{"compound": "SrCo4O8", "space_group": "C2/m, No. 12", "system": "at 300 K", "method": "r2SCAN+U", "κ_lat [W/m-K]": 24, "isotopically pure lattice thermal conductivity [W/m-K]": 24, "κL at 100 nm grain size [W/m-K]": 17, "lattice thermal diffusivity (D_lat) [mm²/s]": 10, "isochoric volumetric heat capacity [MJ/(m³ K)]": 2.34, "heat-capacity-weighted mean anharmonic linewidth relative to frequency (%)": 0.63}
{"compound": "perovskite terbium orthochromite", "system": "at 300 K", "method": "r2SCAN+U", "lattice thermal conductivity κL in the a direction [W/m-K]": 9.9, "κL,b [W/m-K]": 9.7, "κph ∥ c [W/m-K]": 9.6}
{"compound": "MgAl2Te4", "space_group": "I-4", "system": "at 600 K", "method": "r2SCAN+rVV10", "lattice thermal conductivity κL in the a direction [W/m-K]": 2.2, "κL,b [W/m-K]": 2.2, "κph ∥ c [W/m-K]": 2.8}
{"compound": "niobium oxide tribromide", "space_group": "P-42_1m, No. 113", "system": "at 600 K", "method": "r2SCAN+rVV10", "κph ∥ c [W/m-K]": 3.2}